Computed values

At the r²SCAN+rVV10 level, the reaction GeCl4 → GeCl3* + Cl* on bare Si(100), with buckled dimers (p(2×2)) (1.18 nm² cell) shows a Ge-Si distance at the transition state (a bond that the reaction forms) of 3.54 Å, a Cl-Si distance at the transition state (a bond that the reaction forms) of 2.45 Å, a Ge-Cl distance at the transition state (a bond that the reaction breaks) of 2.23 Å, a lower bound on the transition state's imaginary frequency of 76 cm-1 and a zero-point correction to the transition-state energy (relative to the separated reactants) of 0.00 eV.